First-principles data

Q: What does rev-vdW-DF2 give for beta-SnF$_2$ (P2$_1$2$_1$2$_1$)?
A: The magnetic moment per atom is 0.00 μB per atom.

Q: What does r2SCAN+rVV10 give for tetragonal PbBaI (P4/nmm)?
A: The magnetic moment per atom is 0.00 μB per atom.

Q: What does r²SCAN give for tetragonal PaLaO$_4$ (P4/mmm)?
A: The magnetic moment per atom is 0.00 μB per atom.

Task: estimate the r²SCAN result for Hf3AlN (Cmcm).
Answer: magnetic moment per atom 0.00 μB per atom

Q: What does optB86b-vdW give for orthorhombic GaTeCl (Pnnm)?
A: The magnetic moment per atom is 0.00 μB per atom.

Task: estimate the r2SCAN+rVV10 result for tetragonal CuLiF$_4$ (I4/mcm).
Answer: magnetic moment per atom 0.00 μB per atom

Task: estimate the r2SCAN+rVV10 result for tetragonal Sn$_2$GaI$_5$ (I4/mcm).
Answer: magnetic moment per atom 0.00 μB per atom

Task: estimate the r2SCAN+rVV10 result for monoclinic Rb$_2$GeS$_2$ (P2$_1$/m).
Answer: magnetic moment per atom 0.00 μB per atom

Q: What does r²SCAN give for tetragonal NbGeAs (P4/nmm)?
A: The magnetic moment per atom is 0.00 μB per atom.

Q: What does HSE06 give for tetragonal TaCsO$_2$F$_2$ (P4/mmm)?
A: The magnetic moment per atom is 0.00 μB per atom.

Q: What does r²SCAN give for trigonal TeS (P3$_2$21)?
A: The magnetic moment per atom is 0.00 μB per atom.

Q: What does r2SCAN+rVV10 give for rhombohedral HeBiCl$_3$ (R3c)?
A: The magnetic moment per atom is 0.00 μB per atom.

Task: estimate the r²SCAN result for SrAl6Si4 (R-3c).
Answer: magnetic moment per atom 0.00 μB per atom

Task: estimate the HSE06 result for rhombohedral LaRbO$_2$ (R$\bar{3}$m).
Answer: magnetic moment per atom 0.00 μB per atom

Task: estimate the PBEsol result for cubic PtMgLiGe (F$\bar{4}$3m).
Answer: magnetic moment per atom 0.00 μB per atom

Q: What does r²SCAN give for PtIn8Bi2 (P4/mmm)?
A: The magnetic moment per atom is 0.00 μB per atom.

Q: What does r²SCAN give for KCuMnS2 (I-4m2)?
A: The magnetic moment per atom is 0.00 μB per atom.

Task: estimate the r²SCAN result for trigonal Ga$_6$Ge$_2$SiS$_3$ (P3m1).
Answer: magnetic moment per atom 0.00 μB per atom

Task: estimate the r2SCAN+rVV10 result for trigonal PdCs$_2$Cl$_6$ (P$\bar{3}$m1).
Answer: magnetic moment per atom 0.00 μB per atom

Task: estimate the HSE06+D3 result for orthorhombic BiSCl (Pmmn).
Answer: magnetic moment per atom 0.00 μB per atom

Q: What does r2SCAN+rVV10 give for triclinic RhPtSeBr$_5$ (P$\bar{1}$)?
A: The magnetic moment per atom is 0.00 μB per atom.

Task: estimate the r²SCAN result for rhombohedral IrTe (R$\bar{3}$m).
Answer: magnetic moment per atom 0.00 μB per atom

Task: estimate the r²SCAN result for orthorhombic Ir$_2$LaB$_2$ (Fddd).
Answer: magnetic moment per atom 0.00 μB per atom

Q: What does r2SCAN+rVV10 give for tetragonal ordered In$_{0.25}$Al$_{0.75}$As (I$\bar{4}$2m)?
A: The magnetic moment per atom is 0.00 μB per atom.